Simulation summary

formula  space group  case  theory  mean outward shift of the defect site's first shell of neighbours [Å]  largest shift of a host atom [Å]
TiSi2C3  P3m1  neutral silicon-on-carbon antisite (next to 4 Si), 54-atom cell  r²SCAN  0.291  0.369
Mg2TaAlB8  P6/mmm  neutral Al-on-Ta antisite, 48-atom cell  r²SCAN  -0.029  0.039
AgPdSc2  P4/mmm  neutral silver vacancy, 32-atom cell  r²SCAN  -0.067  0.067
Al4Ag2Ni  I4mm  neutral nickel-on-silver antisite (site 2 of 2), 35-atom cell  r²SCAN  -0.072  0.102
Ni5Ba6O15  R32  neutral nickel vacancy (site 2 of 3), 26-atom cell  r²SCAN  0.139  1.668
Sb2SeTe2  P2_1/m  neutral selenium vacancy, 40-atom cell  r²SCAN+D3(BJ)  -0.068  0.317
Al3Ga4P4As3  Imm2  neutral phosphorus vacancy (site 1 of 4), 28-atom cell  r²SCAN  -0.112  0.747
Al7Ti  Fm-3m  neutral aluminum vacancy (next to 10 Al and 2 Ti), 32-atom cell  r²SCAN  -0.024  0.088
AlGa3P3As  Pmm2  neutral gallium vacancy (site 3 of 3), 32-atom cell  r²SCAN  -0.071  0.210
BiPd6Ti  P4/mmm  neutral palladium vacancy (next to 2 Bi, 8 Pd and 2 Ti), 32-atom cell  r²SCAN  -0.044  0.140
CsRb3Cd2Sn2  Pm  neutral Rb vacancy (site 1 of 3), 32-atom cell  r²SCAN  -0.058  0.590
Al3RhRu2  P4/mmm  neutral aluminum vacancy (next to 4 Rh and 4 Ru), 24-atom cell  r²SCAN  -0.043  0.093
SrNi2Si2  I4/mmm  neutral Si-on-Ni antisite, 25-atom cell  r²SCAN  0.137  0.292
Ru3Ir2Cu2Al3  P-1  neutral Ru-on-Ir antisite, 30-atom cell  r²SCAN  -0.002  0.023
V2ZnO4  R3m  neutral oxygen vacancy (site 4 of 4), 28-atom cell  r²SCAN  -0.164  0.711
Bi2Pd4Sr3Sb2  P-3m1  neutral palladium vacancy (8-fold site), 44-atom cell  GGA-PBEsol  0.000  0.704